Computed values

With PBE, we obtain for the B2 cobalt monoaluminide(110) surface (Pm-3m, #221) (8.1 Å film) a mean distance to the closest neighbouring atom of 2.443 angstrom, a film thickness (nucleus to nucleus) of 6.250 angstrom and a shortest interatomic contact of 2.413 angstrom. Calculations on CaCdH<sub>4</sub>O<sub>4</sub> (P2/m, #10) with PBE+D3(BJ) yield a static ε<sub>r</sub> of 8.9. Calculations on the CoGeNiSi(110) surface (P4mm, #99) (8.9 Å film) with optB88-vdW yield an electronic DOS in a window of about ±0.2 eV centered on the Fermi energy of 0.587 states/eV per atom. Calculations on Sn<sub>P</sub> (5-fold site) in γ-phosphorus(V) nitride (1 in 12) with PBE yield a unit cell dimension a of 2.696 angstrom, a b of 13.15 angstrom, a cell length c of 4.607 angstrom, a mean dopant–neighbour distance over the 5 closest atoms of 2.029 angstrom and a lattice volume change on a per-atom basis of 5.900 %. With r2SCAN, we obtain for neutral Va<sub>Br</sub> in wurtzite lithium bromide (36-atom cell, Li-rich) an E<sub>form</sub> of 0.95 eV. With r2SCAN, we obtain for Si<sub>4</sub>TaTi<sub>2</sub>W (Pmm2, #25) an average volume per atom of 14.9 Å3/atom. With PBE, we obtain for the hcp iridium(11-20) surface (8.3 Å film) a work function of 5.03 eV. When Ir (fcc, Fm-3m) is measured, the work function is 5.27 eV (298 K). Calculations on an atomically thin sheet of rhombohedral bismuth triselenide (R-3m, #166) (3 layers) with PBE+D3(BJ) yield an EA of 5.10 eV.